crystal, space group, system, functional, result
Cr2Ti3, R-3m, fixed Ti3Mo2 cell, HSE06, electronic density of states near the Fermi level (within about 0.2 eV) 0.391 states/eV per atom
In3Ni2, P-3m1, -, PBEsol, electronic density of states near the Fermi level (within about 0.2 eV) 0.325 states/eV per atom
Nb5Ti, Cmmm, -, HSE03, electronic density of states near the Fermi level (within about 0.2 eV) 1.226 states/eV per atom
Mo4Ta, R-3m, -, r2SCAN, electronic density of states near the Fermi level (within about 0.2 eV) 0.452 states/eV per atom
MoSi2-type AlCr2, -, "+2% [100] uniaxial strain, lateral dimensions fixed", r2SCAN, electronic density of states near the Fermi level (within about 0.2 eV) 0.796 states/eV per atom; ⟨vF⟩ 2.939 10⁵ m/s; strain energy per atom 5.545 meV atom⁻¹; tension-positive uniaxial stress 6.992 GPa
Ta3In, P4/mmm, -, HSE06, electronic density of states near the Fermi level (within about 0.2 eV) 0.399 states/eV per atom; ⟨vF⟩ 4.805 10⁵ m/s
Ta4Ti3, P6/mmm, -, rVV10, electronic density of states near the Fermi level (within about 0.2 eV) 1.708 states/eV per atom
MnIrPtAu, Pmmm, on the lattice of TiIrPtAu, r2SCAN, electronic density of states near the Fermi level (within about 0.2 eV) 0.867 states/eV per atom; ⟨vF⟩ 3.777 10⁵ m/s; spin polarization ratio near the Fermi energy 21.51 %; highest spin magnetic moment among all atomic sites 4.092 Bohr magnetons